Calculated properties

crystal  system  method  remark  result
gaseous CHF2CF2CHF2  name: 1,1,2,2,3,3-hexafluoropropane  G0W0@ωB97X-D3(BJ)//ωB97X-D3(BJ)  -  IE of occupied level 1, numbered from the top with degenerate levels merged 13.1 eV; IE of occupied level 2, numbered from the top with degenerate levels merged 14.4 eV; IE of occupied level 3, numbered from the top with degenerate levels merged 15.7 eV; IE of occupied level 4, numbered from the top with degenerate levels merged 15.9 eV; IE of occupied level 5, numbered from the top with degenerate levels merged 16.5 eV; IE of occupied level 6, numbered from the top with degenerate levels merged 17.4 eV
amorphous gallium zinc oxide with an atomic Ga:Zn ratio of 2:1  O atom (bonded to 3 Ga; 3.32 Å from the defect) at interstitial H (charge -1; as H on metal; nearest metals Ga at 1.5 Å, Ga at 3.3 Å, Zn at 3.3 Å, Ga at 3.3 Å and Ga at 3.4 Å)  LAK on r²SCAN geometries  such values missed their lab check; a learned potential made the glass; usually not the lowest form at this charge; includes a lasting rearrangement of the glass  ¹⁷O NMR quadrupolar coupling parameter C_Q 4.71 MHz